Compound, System, Method, Remark, Result
isolated neutral Si–Sc atom pair, "lowest-energy state found, zero impact parameter, as a function of c.m. collision energy", scalar-relativistic ωB97M-V, not checked against measurements, distance of closest approach (at 1 eV) 1.804 Å; distance of closest approach (at 3 eV) 1.673 Å; distance of closest approach (at 10 eV) 1.443 Å; distance of closest approach (at 30 eV) 1.200 Å; distance of closest approach (at 100 eV) 0.938 Å; distance of closest approach (at 300 eV) 0.668 Å
isolated neutral Cu–Os atom pair, "lowest-energy state found, zero impact parameter, as a function of c.m. collision energy", scalar-relativistic MP2, "not checked against measurements; lacks spin-orbit coupling, which matters here; less sure, as one determinant describes the pair poorly", distance of closest approach (at 3 eV) 1.759 Å; distance of closest approach (at 10 eV) 1.566 Å
an isolated pair of neutral C and P atoms, "lowest electronic state found, head-on collision, by centre-of-mass energy", scalar-relativistic r2SCAN, not checked against measurements, distance of closest approach (at 1000 eV) 0.296 Å; distance of closest approach (at 3000 eV) 0.1667 Å
isolated neutral As–Ir atom pair, "lowest-energy state found, zero impact parameter, as a function of c.m. collision energy", scalar-relativistic CCSD(T), not checked against measurements, distance of closest approach (at 1000 eV) 0.676 Å; distance of closest approach (at 3000 eV) 0.501 Å
isolated neutral V–Hf atom pair, "lowest-energy state found, zero impact parameter, as a function of c.m. collision energy", scalar-relativistic PBE0, "not checked against measurements; lacks spin-orbit coupling, which matters here", distance of closest approach (at 1 eV) 1.700 Å; distance of closest approach (at 3 eV) 1.616 Å; distance of closest approach (at 10 eV) 1.465 Å; distance of closest approach (at 30 eV) 1.277 Å; distance of closest approach (at 100 eV) 1.043 Å
isolated neutral I–Os atom pair, "lowest-energy state found, zero impact parameter, as a function of c.m. collision energy", scalar-relativistic LDA, "not checked against measurements; lacks spin-orbit coupling, which matters here", distance of closest approach (at 1 eV) 1.915 Å; distance of closest approach (at 3 eV) 1.854 Å; distance of closest approach (at 10 eV) 1.714 Å; distance of closest approach (at 30 eV) 1.520 Å; distance of closest approach (at 100 eV) 1.261 Å
an isolated pair of neutral Ar and La atoms, "lowest electronic state found, head-on collision, by centre-of-mass energy", scalar-relativistic MP2, not checked against measurements, distance of closest approach (at 3000 eV) 0.4099 Å
an isolated pair of neutral Fe and Y atoms, "lowest electronic state found, head-on collision, by centre-of-mass energy", scalar-relativistic LDA, not checked against measurements, distance of closest approach (at 1000 eV) 0.585 Å; distance of closest approach (at 3000 eV) 0.4061 Å
an isolated pair of neutral Tc and Cs atoms, "lowest electronic state found, head-on collision, by centre-of-mass energy", scalar-relativistic LDA, not checked against measurements, distance of closest approach (at 1000 eV) 0.714 Å; distance of closest approach (at 3000 eV) 0.515 Å
an isolated pair of neutral Mo and Xe atoms, "lowest electronic state found, head-on collision, by centre-of-mass energy", scalar-relativistic LDA, not checked against measurements, distance of closest approach (at 1000 eV) 0.711 Å; distance of closest approach (at 3000 eV) 0.510 Å
isolated neutral Tc–Rh atom pair, "lowest-energy state found, zero impact parameter, as a function of c.m. collision energy", scalar-relativistic MP2, "not checked against measurements; far from CCSD(T), as second order isn't enough", distance of closest approach (at 1 eV) 1.613 Å; distance of closest approach (at 3 eV) 1.570 Å; distance of closest approach (at 10 eV) 1.476 Å; distance of closest approach (at 30 eV) 1.330 Å
isolated neutral Sc–Bi atom pair, "lowest-energy state found, zero impact parameter, as a function of c.m. collision energy", scalar-relativistic CCSD(T), not checked against measurements, distance of closest approach (at 300 eV) 0.905 Å; distance of closest approach (at 1000 eV) 0.653 Å; distance of closest approach (at 3000 eV) 0.4614 Å
isolated neutral Cd–Cs atom pair, "lowest-energy state found, zero impact parameter, as a function of c.m. collision energy", scalar-relativistic ωB97M-V, not checked against measurements, distance of closest approach (at 1000 eV) 0.735 Å; distance of closest approach (at 3000 eV) 0.530 Å
isolated neutral H–He atom pair, "lowest-energy state found, zero impact parameter, as a function of c.m. collision energy", scalar-relativistic r2SCAN, not checked against measurements, distance of closest approach (at 1 eV) 1.205 Å; distance of closest approach (at 3 eV) 0.829 Å; distance of closest approach (at 10 eV) 0.4754 Å; distance of closest approach (at 30 eV) 0.2846 Å; distance of closest approach (at 100 eV) 0.1503 Å; distance of closest approach (at 300 eV) 0.0712 Å
isolated neutral Rb–Te atom pair, "lowest-energy state found, zero impact parameter, as a function of c.m. collision energy", scalar-relativistic Hartree-Fock, not checked against measurements, distance of closest approach (at 1 eV) 2.443 Å; distance of closest approach (at 3 eV) 2.266 Å; distance of closest approach (at 10 eV) 1.944 Å; distance of closest approach (at 30 eV) 1.598 Å; distance of closest approach (at 100 eV) 1.250 Å; distance of closest approach (at 300 eV) 0.955 Å
isolated neutral Zn–Te atom pair, "lowest-energy state found, zero impact parameter, as a function of c.m. collision energy", scalar-relativistic CCSD(T), not checked against measurements, distance of closest approach (at 1 eV) 1.940 Å; distance of closest approach (at 3 eV) 1.816 Å; distance of closest approach (at 10 eV) 1.606 Å; distance of closest approach (at 30 eV) 1.371 Å; distance of closest approach (at 100 eV) 1.106 Å; distance of closest approach (at 300 eV) 0.882 Å